First-principles data

crystal & symmetry & case & method & remark & formation energy [eV/atom] \\
\hline
Sr2ZnPAs & Cmc21 & - & DFT-PBEsol & - & -0.96 \\
Sr3ZnBi2O9 & P-3m1 & - & DFT-r2SCAN & - & -1.93 \\
La3FeSn & P4mm & - & DFT-HSE06 & doubtful: it includes the strain energy of another functional's geometry & -0.16 \\
Cr$_3$Fe$_2$Pt & #156 & - & DFT-PBEsol & - & 0.18 \\
WSnSSe$_3$ & #8 & - & rev-vdW-DF2 & - & -0.34 \\
In$_2$AlAs$_3$ & #8 & - & DFT-PBEsol & - & -0.25 \\
ThCs$_2$Br$_6$ & Fm-3m & - & DFT-PBEsol & - & -1.98 \\
BaPbRuGe$_2$ & #107 & - & SevenNet-l3i5 (machine-learned potential) & - & -0.30 \\
Ba2NbIrO6 & Fm-3m & - & DFT-HSE06 & - & -2.52 \\
SrCuIn$_3$ & #107 & - & r2SCAN+D3(BJ)+SOC & - & -0.39 \\
Pt$_8$Zr & #139 & - & SOGGA & - & -0.51 \\
Ir3NiSi2 & Ibam & - & DFT-r2SCAN & - & -0.53 \\
YMnSb$_2$ & #129 & - & DFT (LDA) & doubtful: it includes the strain energy of another functional's geometry & -0.50 \\
NbIr$_2$Cu$_3$Al$_2$ & #156 & - & DFT-r2SCAN & - & -0.33 \\
ZrW$_2$C$_2$ & #71 & - & AM05 & - & -0.32 \\
LiTlBr$_2$Cl$_2$ & #8 & - & PET-OMat-S+D3(BJ) (machine-learned potential) & - & -1.23 \\
MgSn$_2$CdTe$_4$ & #10 & - & DFT-PBEsol & - & -0.40 \\
Y$_5$N & #166 & - & r2SCAN-L & doubtful: it includes the strain energy of another functional's geometry & -0.58 \\
HfTa$_2$C & #65 & Cmmm ordered phase, 44% dissimilar pairs & DFT-r2SCAN & - & -0.38 \\
TeAsI & #156 & - & RPA@r2SCAN & - & -0.18 \\
V$_2$PdCu & #123 & - & RPA@r2SCAN & - & -0.07 \\
Ru$_2$RhNi$_2$Pt$_5$ & #166 & - & r2SCAN+rVV10 & doubtful: it includes the strain energy of another functional's geometry & 0.22 \\
CrHfTaC3 & Imm2 & - & DFT-r2SCAN & - & -0.59 \\
XeCl$_2$ & #139 & - & r2SCAN+D4 & - & -0.07 \\
LaCoIn6 & P4/mmm & - & rev-vdW-DF2 & - & -0.16 \\
BeHgPbSe4 & Aem2 & - & DFT-PBEsol & - & -0.25 \\
PbMgSeTe & #10 & - & PET-MAD-S 1.6 (machine-learned potential) & - & -0.85 \\
Cd2Al2Te4Se & P-3m1 & - & PBEsol+D3(BJ) & doubtful: it includes the strain energy of another functional's geometry & -0.26 \\
In$_3$AlSb$_4$ & #12 & C2/m ordered phase, 46% dissimilar pairs & DFT-r2SCAN & doubtful: it includes the strain energy of another functional's geometry & -0.01 \\
Na2LaRuO6 & Fm-3m & - & DFT-r2SCAN & - & -1.77 \\
CaMnAu2 & Fm-3m & - & DFT-r2SCAN & - & -0.50 \\
CoCu$_2$Sn$_4$ & #12 & - & DFT (LDA) & doubtful: it includes the strain energy of another functional's geometry & 0.02 \\